* hexagonal gadolinium sesquioxide (0001) surface (#164), film thickness 17.5 Å: DFT-PBEsol ionization potential (IP) 5.85 eV
* aluminium monoselenide (#12), isolated sheet, 2 ML: DFT (LDA) ionization potential (IP) 5.18 eV
* Al₃Ga₃As₂PSb₃ (101̄0) surface (#157), film thickness 12.5 Å: PBEsol+D3 ionization potential (IP) 4.77 eV
* monoclinic zinc diphosphide (001) surface, film thickness 7.4 Å: DFT-PBE ionization potential (IP) 4.89 eV
* As4S3Se3, neutral Se vacancy (site 3 of 3) in a sheet, 30-atom cell: DFT-HSE06 (remark: doubtful) ionization potential (IP) 5.60 eV
* SnHfO₄ (100) surface (#65), film thickness 10.2 Å: DFT-PBE ionization potential (IP) 7.24 eV
* PtSSe (#11), isolated sheet, 2 ML: optB88-vdW ionization potential (IP) 5.54 eV
* PbO (Pmn21), sheet, 2 layers: DFT-PBE ionization potential (IP) 4.58 eV
* TiSiO4 (Cmmm), (100) surface, 6.3 Å film: HSEsol ionization potential (IP) 9.07 eV
* AlGaP₂, (112̄0) slab, parent-cubic {110} orientation, thickness of about 8 Å, with replacement of the outermost phosphorus by nitrogen: HSE06@PBE ionization potential (IP) 5.54 eV
* Pt₄SeS₇, neutral V_Pt (next to 6 S) in a sheet, 36 atoms per supercell: DFT-PBEsol (remark: doubtful) ionization potential (IP) 6.13 eV
* Ge₂STe (010) surface (#8), film thickness 8.0 Å: DFT (LDA) ionization potential (IP) 5.01 eV